Simulation summary

compound	symmetry	system	functional	remark	result
SiHCl₃* → SiHCl₂* + Cl* on Ni/Si-terminated NiSi(111) with 6.9 Cl/nm² preadsorbed	-	A = 1.16 nm²	r2SCAN+rVV10//rev-vdW-DF2	the same calculation in rev-vdW-DF2 missed its lab check on clean surfaces' barriers; the layer rearranges into a higher form than its reference, and a lower one may exist; the clean surface was searched harder than the layer; it binds differently on the clean surface	ETS(covered) − ETS(clean), both relative to the gas phase 1.41 eV
HfN	Fm3̄m	carbon interstitial, energetically preferred site, relative to C in diamond	r2SCAN+rVV10 on rescaled r2SCAN geometries	not checked against measurements	energy of solution ΔE_sol (ZPE not included) 4.10 eV
MoP	P6̄m2	suspended (112̄0)-oriented film, 0.65 nm in thickness,, slab of 4 atomic layers, ordered F adlayer (5.6 atoms/nm²) on the top surface, 300 K, transport along [0001]	PBEsol on rescaled r2SCAN geometries	not checked against measurements	ballistic conductance divided by width (Gb/W) 6.19 G₀/nm; ballistic conductance per unit cross-sectional area 0.746 ×10¹⁵ S/m²; ballistic conductance per area normalized to the bulk value 0.984; electrical conductivity normalized to the bulk value for the same constant relaxation time 0.587; fraction of the adsorbate-free film's ballistic conductance along the same lattice direction 1.12
amorphous SiO2 with 4.1 F per nm²	-	ligand transfer F* + In(CH3)3 → CH3* + InF(CH3)2, which hands CH3 to a top Si atom (originally bonded to 3 O and 1 F), 1.45 nm² cell	transition-state theory on rev-vdW-DF2//r2SCAN+rVV10	r2SCAN+rVV10 missed its lab check on barriers; one patch of a glass that a learned potential made; the surface is metastable, as it has a lower form	lg(r/s⁻¹) per free surface site at 150 °C, starting from the gas at a pressure of 1 Torr -9.8; lg(r/s⁻¹) per free surface site at 250 °C, starting from the gas at a pressure of 1 Torr -8.0; lg(r/s⁻¹) per free surface site at 350 °C, starting from the gas at a pressure of 1 Torr -6.8; log10(k/s⁻¹) from the adsorbed state at 150 °C -3.9; log10(k/s⁻¹) from the adsorbed state at 250 °C -1.0; log10(k/s⁻¹) from the adsorbed state at 350 °C 0.9
first transition state in the aqueous cleavage of the Si-O bond of Si(SiH3)3-OH (a cluster model of silicon) by OH⁻	-	3 further explicit waters, etchant at 1 mol/L, associative path; at this point: Si-O forms and H transfer	B3LYP-D4/C-PCM	-	Si–O(leaving group) distance 1.706 Å; modulus of the imaginary frequency ωi 619 cm^-1; forming Si–O bond distance 2.716 Å; bond angle between the attacking and departing groups 178 °
conversion of surface-bound cyclo[C(CHO)CHCHCHCH] to cyclo[C(CO)CHCHCHCH] by O adatoms, with OH* as co-product, on Pt(111)	-	-	harmonic transition-state theory on RPBE//rev-vdW-DF2	-	log10 of the forward rate constant in s⁻¹ at 200 °C, per site at unit coverages 0.5; log10 of the forward rate constant in s⁻¹ at 300 °C, per site at unit coverages 2.7; log10 of the forward rate constant in s⁻¹ at 400 °C, per site at unit coverages 4.3; 300 °C reverse rate constant per site at unit coverages, log10(k/s⁻¹) -4.6
the reaction SiBr3CH3* → SiBr2CH3* + Br* on Si-terminated HfSi(210) (axes b < c < a)	-	-	harmonic transition-state theory on r2SCAN+rVV10//rev-vdW-DF2	the same calculation in rev-vdW-DF2 missed its lab check on barriers; the saddle is mainly another motion than the bond's breaking	log10(kf/s⁻¹) at 200 °C 10.1; log10(kf/s⁻¹) at 300 °C 10.5; log10(kf/s⁻¹) at 400 °C 10.8; 300 °C reverse rate constant per site at unit coverages, log10(k/s⁻¹) -7.9; common logarithm of the reaction probability per molecule striking the surface from the gas at 300 °C 0.0
the reaction HCOOH* → HCO* + OH* on Ru(0001) precovered with 3.1 Me-amd per nm²	-	1.59 nm² cell, Me-amd: N,N'-dimethylacetamidinate	harmonic transition-state theory on rev-vdW-DF2	this method missed its lab check on clean surfaces' barriers; an adsorbed state may be short-lived	300 °C reverse rate constant per site at unit coverages, log10(k/s⁻¹) 2.8
rearranged form of bare monoclinic ZrO2(001), after replacing 0.9 O per nm² by 2 F each	-	reaction O(surface) + 2 HF(g) → 2 F(surface) + H2O(g), 1.07 nm² cell	r2SCAN+rVV10	not checked against measurements; a rebuilt layer, which a real surface needn't reach	mean energy of reaction for building up this coverage from zero -3.08 eV
amorphous In-Zn mixed oxide with a molar In-to-Zn ratio of 1:2	-	In atom (bonded to 5 O at 2.05 to 2.39 Å), sample 6, generated by quenching, no defect introduced	LAK on r2SCAN geometries	such values missed their lab check, which had only other elements; a learned potential made the glass	¹¹⁵In C_Q 250 MHz
ferroelectric orthorhombic HfO₂	-	pair made of a titanium dopant on a hafnium site and a scandium dopant on a hafnium site, charge 0, spin 1/2, about C1 symmetry, nucleus: O with 1 Ti at 2.03 Å, 1 Hf at 2.30 Å and 1 Sc at 2.38 Å, with the most spin	r2SCAN on HSE06 geometries	a lower, rearranged state exists; the electron may be partly the host's own; in a test radical the isotropic part was over 25% off the all-electron value	isotropic part of the ¹⁷O hyperfine tensor -91.9 MHz; uniaxial hyperfine constant b of the oxygen-17 nucleus (A∥ = a + 2b) -113 MHz
amorphous In-Ga-Zn oxide (In:Ga:Zn = 1:1:4)	-	O atom (bonded to 1 Ga and 2 Zn; 3.73 Å from the defect) at interstitial H (charge +1; as a hydroxyl; nearest metals Zn at 2.4 Å, Ga at 2.4 Å, Zn at 2.6 Å, In at 2.7 Å and Ga at 3.3 Å)	DFT-r2SCAN	not checked against measurements; a learned potential made the glass; includes a lasting rearrangement of the glass; without the cell's charged background, about 0.2 eV higher per unit of positive charge; with the core hole its sign may differ	O 1s XPS binding energy shift (initial-state approximation) referenced to the mean of all O sites in the defect-free film -0.17 eV; O 1s BE shift (initial state only, same atom, defective minus pristine) 0.06 eV